| Compound | Symmetry | Functional | Remark | Formation energy [eV/atom] |
|---|---|---|---|---|
| Cd3NCl2I | Pm | DFT-r2SCAN | doubtful: it includes the strain energy of another functional's geometry | -0.60 |